DFT results

triclinic C₁₈H₁₂Br₄ in P1̄, no. 2 by rev-vdW-DF2 -> calculated band gap 1.32 eV
tetragonal Fe₂SrSe₄ in I4/m, no. 87 by PBEsol+SOC -> DOS within ~0.2 eV of EF 0.710 states/eV per atom, largest on-site spin moment 0.445 μB, maximum absolute site-resolved orbital moment m_orb 0.046 μB